Q: What does hybrid DFT (HSE06) give for Th$_{2}$MnN$_{3}$ (space group C2/m)?
A: The calculated E$_{gap}$ is 0.00 eV.

Task: estimate the GW (G₀W₀@PBE) result for diamond cubic Si (space group Fd-3m).
Answer: calculated E$_{gap}$ 1.19 eV
In experiments on Si (Fd-3m), the band gap is 1.1 eV (diamond structure, 0 K).